Simulation summary

An O atom (bonded to 2 Ga and 1 Zn; 3.35 Å from the defect) at interstitial H (charge -1; as a hydroxyl; nearest metals Zn at 2.4 Å, Zn at 2.4 Å, In at 2.5 Å, Ga at 2.6 Å and In at 2.6 Å) in amorphous InGaZnO4 (cooled at 270 K/ps) was studied in LAK on r2SCAN geometries (remark: such values missed their lab check; a learned potential made the glass; metals trap two of the electrons, and in HSE06 such forms are almost never as stable as charge +1), where its quadrupole coupling C_Q of ¹⁷O equals 5.46 MHz.